Computed values

At the PBEsol level, a neutral gallium vacancy defect (Vac_Ga) (9-fold site) in Ga6RhSr in #123 (calculated in a cell of 32 atoms) shows a DOS within ~0.4 eV of EF of 0.381 states/eV per atom.